trigonal AlLiRb2H6 (P-3m1), neutral Li vacancy (VLi), 60-atom host supercell
functional: BEEF-vdW
net spin moment of the cell: 0.984 μB
largest spin moment on one atom: 0.033 μB

hexagonal In3As2Sb (P63mc)
functional: SCAN0
calculated widest gap near the Fermi level: 0.374 eV
calculated gap between filled and empty levels: 0.374 eV

Ru4GeSi3 (P4/mmm), As substituting for Ge, 1 in 4
functional: LDA
density of states within about 0.4 eV of the Fermi level: 0.226 states/eV per atom

orthorhombic strontium molybdenum trioxide
functional: r²SCAN
density of states within about 0.4 eV of the Fermi level: 0.384 states/eV per atom

cubic Rh6IrSc (Fm-3m), Sc-site Zr (ZrSc), 1/4 substitution
functional: BLYP
remark: doubtful: it includes the strain energy of another functional's geometry
substitution energy: 0.1 eV

In2S3 (R-3c), (11-20) surface, 9.9 Å film
functional: PBEsol+D3(BJ)
electron affinity: 5.5 eV

cubic Al3MnBa (Pm-3m), Ba-site La (LaBa), 1/8 substitution
functional: r²SCAN
substitution energy: -0.8 eV

orthorhombic MoCr7Ta4 (Cmm2), closely spaced dopants
functional: HSE06
remark: doubtful: it includes the strain energy of another functional's geometry
interaction energy of the pair (negative for attraction): -0.033 eV

tetragonal Cu4PdY5 (P4/mmm), (101)-oriented surface, film thickness 10.1 Å
functional: r²SCAN+D3(BJ)
density of states within about 0.2 eV of the Fermi level: 0.659 states/eV per atom

orthorhombic Pt2Ru5 (Immm)
functional: HSE06
density of states within about 0.2 eV of the Fermi level: 0.802 states/eV per atom

orthorhombic InSnAgSe3 (Cmcm), (110)-oriented surface, film thickness 11.3 Å
functional: r²SCAN
calculated band gap: 0.7 eV

monoclinic Bi4Sb2Se4Te5 (Cm), 2D sheet, 1 monolayer
functional: rVV10
cleavage energy: 0.4 J/m2

orthorhombic Ga4InAs4Sb (Imm2), (010)-oriented surface, film thickness 8.3 Å
functional: PBEsol
ionization energy: 4.6 eV

Hf5Pt3 (P63/mcm), neutral Hf vacancy (8-fold site), 32-atom cell, Pt-rich
functional: SevenNet-0 (machine-learned potential)
formation energy: -0.9 eV

trigonal GaBP2 (P3m1), (11-20)-oriented surface, film thickness 7.0 Å
functional: PBEsol
ionization energy: 5.3 eV

hexagonal Al2InC (P63/mmc), (10-10)-oriented surface, film thickness 13.5 Å
functional: PBEsol
surface energy: 1.4 J/m2

orthorhombic TiNb2HfO8 (Imm2)
functional: PBEsol
volume: 12 Å³/atom

cubic AlFeMnNb (F-43m), Nb-site Ta (TaNb), 1/8 substitution
functional: MACE-MPA-0 (machine-learned potential)
substitution energy: -0.2 eV

TaMo4Se10 (P1)
functional: rVV10
calculated band gap: 0.0 eV

Cu2CdGeSTe3 (Cm)
functional: HSE06
volume: 26 Å³/atom

Hf2Pt2S3Se5, neutral Se vacancy (site 3 of 3) in a sheet, 36-atom cell
functional: PBEsol
remark: doubtful
ionization energy: 5.5 eV

orthorhombic PtPd17Te12 (Amm2)
functional: OFR2
density of states within about 0.4 eV of the Fermi level: 0.560 states/eV per atom

monoclinic AlWO4 (C2/m), (110)-oriented surface, film thickness 9.7 Å
functional: HSE03
remark: doubtful: it includes the strain energy of another functional's geometry
surface energy: 1.5 J/m2

monoclinic Hg6Cd9TeSe14 (Cm)
functional: HSE06
lattice constant a: 14.50 Å
lattice constant b: 13.13 Å
lattice constant c: 10.71 Å

ZB indium(III) phosphide, neutral In vacancy (VIn), 32-atom host supercell
functional: r²SCAN+D3(BJ)
remark: doubtful: the moment doesn't fit the electron count, so bands are partly filled on this k-mesh
net spin moment of the cell: 1.905 μB
largest spin moment on one atom: 0.238 μB

Cd4SSe3 (C2/m), neutral Se vacancy (site 1 of 2), 32-atom cell
functional: HISS
density of states within about 0.4 eV of the Fermi level: 0.102 states/eV per atom

trigonal ordered Ga0.25Al0.75Sb (P3m1)
functional: r²SCAN
calculated widest gap near the Fermi level: 0.787 eV
calculated gap between filled and empty levels: 0.787 eV

tetragonal In3Sc2Sr (P4/mmm), In-site Ag (AgIn) (14-fold site), 1/12 substitution
functional: r²SCAN
density of states within about 0.4 eV of the Fermi level: 0.633 states/eV per atom

CdBa, (110) surface slab, around 9 Å in thickness
functional: PBEsol
lattice constant a: 4.148 Å
lattice constant b: 5.867 Å
mean distance to the nearest neighbour: 3.509 Å
height between the outermost atoms: 5.917 Å

tetragonal Rh8V (I4/mmm)
functional: r²SCAN+SOC
density of states within about 0.2 eV of the Fermi level: 1.035 states/eV per atom

hexagonal Bi3In2Sb (P-6m2)
functional: LDA
density of states within about 0.4 eV of the Fermi level: 0.549 states/eV per atom

tetragonal ULaAs2 (P4/mmm), (110)-oriented surface, film thickness 5.9 Å
functional: PBEsol+SOC
work function: 3.4 eV